Calculated properties

MgCu2GeSe4 (I-42m), (100) surface, 8.6 Å film / hybrid DFT (HSE06) / E_vac − E_CBM: 4.39 eV
Hf3Zr3NiSb2 (P31m), neutral Sb vacancy, 27-atom cell / r²SCAN+SOC / mean density of states in a window of roughly ±0.4 eV centred on EF: 0.833 states/eV per atom
MgScTiS4 (Imma, No. 74), Hf replacing Ti (HfTi), 1 out of 4 / MS-PBEl (remark: doubtful: it includes the strain energy of another functional's geometry) / substitution energy: -0.61 eV
(110) YScIrNi surface (F-43m, No. 216), thickness t = 9.2 Å / hybrid DFT (HSE06) (remark: doubtful: it includes the strain energy of another functional's geometry) / surface energy per unit area: 1.30 J/m²
(110) Ti3GaO surface (Cmcm, No. 63), thickness t = 5.9 Å / DFT (r2SCAN) / E_vac − EF: 3.57 eV
Hf5Fe2Au (I4/mcm, No. 140), Zr replacing Hf (ZrHf) (14-fold site), 1 out of 20 / DFT (PBEsol) / substitution energy: 0.11 eV
Hf6TiN7 (I4/mmm, No. 139), C replacing N (CN) (site 3 of 4), C doping level: 14.3% / DFT (PBEsol) / mean density of states in a window of roughly ±0.4 eV centred on EF: 0.313 states/eV per atom
Pt7Cu4 (P-1) / BEEF-vdW / mean density of states in a window of roughly ±0.4 eV centred on EF: 0.894 states/eV per atom
BiSbSi3S9 (P6_3, No. 173) / WC / computed bandgap energy: 1.94 eV
CaTlBr3 (P2_1/m, No. 11), freestanding sheet, number of layers: 2 / DFT (r2SCAN) / E_vac − E_CBM: 2.36 eV
(11-20) LaPdAuIn surface (R3m, No. 160), thickness t = 9.4 Å / MS1 / E_vac − EF: 3.66 eV
(11-20) Cd2HgS3 surface (P3m1, No. 156), thickness t = 8.3 Å / WC / ionisation energy: 5.83 eV
monoclinic strontium orthosilicate, In replacing Si (InSi), 1 out of 4 / optPBE-vdW / net magnetic moment of the simulation cell (spin only): 0.999 μ_B / largest local magnetic moment (spin contribution): 0.412 μ_B
MoVW2Se8 (P2, No. 3) / MS2 / computed bandgap energy: 0.00 eV
CoI3 (R-3), sheet, 1 layer / hybrid DFT (HSE06) / computed smallest valence-to-conduction band gap at the same k-point: 1.881 eV
W2RuCuAl4 (Pmm2), neutral Cu-on-W antisite (14-fold site), 32-atom cell / HSEsol / mean density of states in a window of roughly ±0.4 eV centred on EF: 0.299 states/eV per atom